First-principles data

crystal; symmetry; case; method; result
tetragonal PbSnSeTe; P4/mmm; +3% biaxial strain in the (001) plane, other dimensions held; MACE-MPA-0 (machine-learned potential); "E(ε) − E(0) 16.88 meV atom⁻¹; mean in-plane stress (negative in compression) 2.633 GPa"
trigonal CaMg₂Sb₂; P3̄m1; -1.2% biaxial strain in the (10-10) plane; PET-MAD-S 1.6 (machine-learned potential); "E(ε) − E(0) 2.222 meV atom⁻¹; mean in-plane stress (negative in compression) -1.032 GPa"
H₂ZnO₂; -; two-dimensional crystal, +2% biaxial strain in its plane; PBEsol; "E(ε) − E(0) 3.622 meV atom⁻¹; average in-plane stress (tensile positive) 1.761 N/m"
trigonal Ge₃Si; P3m1; -0.75% biaxial strain in the (0001) plane; Tersoff (force field); "E(ε) − E(0) 1.504 meV atom⁻¹; mean in-plane stress (negative in compression) -1.484 GPa"